According to PBEsol, trigonal Mg2SrAs2O8 (P-3) has an electron effective mass m* of 0.47 m_0.

At the r2SCAN level, rhombohedral CdPb3Se2Te2 (R-3m) shows an electron effective mass m* of 0.17 m_0.

At the PBEsol level, monoclinic ordered Ba0.2Ca0.8Te0.6Se0.4 (Cm) (+2.4% biaxial strain in the (010) plane, other dimensions held) (remark: doubtful) shows an electron effective mass m* of 0.38 m_0.

According to WC, tetragonal Li5PSe (P4/mmm) has an electron effective mass m* of 0.47 m_0.

At the PBEsol level, monoclinic Sn4PbO9 (C2) shows an electron effective mass m* of 1.65 m_0.

According to PBEsol, monoclinic SnTi2Ca2O8 (C2/m) (-3% uniaxial strain along [001]) (remark: doubtful) has an electron effective mass m* of 2.30 m_0.

At the r2SCAN+D3(BJ) level, monoclinic CH3F (P21/c) (at 2 GPa) (remark: doubtful: the cells may differ in a second way, such as a distortion that only some of them made, so their differences needn't come from the stated change) shows an electron effective mass m* of 1.00 m_0.

At the mBJ level, stannite CdCu2SiTe4 (+2.4% biaxial strain in the (110) plane) shows an electron effective mass m* of 0.26 m_0.

According to r2SCAN+D3(BJ), monoclinic C6Br6 (P21/c) (-1.5% biaxial strain in the (100) plane) has an electron effective mass m* of 0.63 m_0.

At the r2SCAN level, orthorhombic SnK2As2 (Ibam) (remark: doubtful) shows an electron effective mass m* of 0.19 m_0.

According to r2SCAN, orthorhombic ordered Sc0.25Al0.5Ga0.25N (Cmmm) has an electron effective mass m* of 0.56 m_0.

At the HSE06 level, monoclinic ordered IrSnSe0.5S0.5 (Pc) (+2.4% biaxial strain in the (010) plane) shows an electron effective mass m* of 2.29 m_0.

According to PBEsol, triclinic ordered RbInAs0.75P0.25 (P1) (on the lattice of K4In4As3P) (remark: doubtful) has an electron effective mass m* of 0.33 m_0.

At the PBEsol+D3(BJ) level, monoclinic InAlMgS2Te2 (C2) shows an electron effective mass m* of 0.26 m_0.

According to PBEsol, tetragonal SnCa4Te5 (I4/mmm) (at 1.5 GPa) (remark: doubtful) has an electron effective mass m* of 0.12 m_0.

According to mBJ, monoclinic AuSr2AsO6 (C2/m) has an electron effective mass m* of 2.70 m_0.

At the r2SCAN level, rhombohedral Pb3MgS2Se2 (R3m) shows an electron effective mass m* of 0.27 m_0.

At the mTASK level, trigonal Bi2UO6 (P-3m1) (+3% biaxial strain in the (0001) plane) shows an electron effective mass m* of 3.67 m_0.

According to r2SCAN+D3(BJ), orthorhombic C2Cl4N3P (Cmcm) (at 1 GPa) (remark: doubtful) has an electron effective mass m* of 3.51 m_0.

At the r2SCAN level, PbCaSn2O6 (P4/mmm) shows an electron effective mass m* of 0.27 m_0.

At the LDA level, brookite TiO2 (Pbca) (+1.5% uniaxial strain along [100]) shows an electron effective mass m* of 1.15 m_0. In experiments on unstrained TiO2 (anatase, I41/amd), the electron mass is 1 m_e (approximate).

According to PBEsol, monoclinic Al4Ga2P5As (Cm) (+3% biaxial strain in the (001) plane) has an electron effective mass m* of 0.38 m_0.

According to r2SCAN, monoclinic C7H6N2 (P21) has an electron effective mass m* of 2.90 m_0.

According to PBEsol, monoclinic ordered Sr0.5Ca0.5PtO3 (C2/m) has an electron effective mass m* of 1.12 m_0.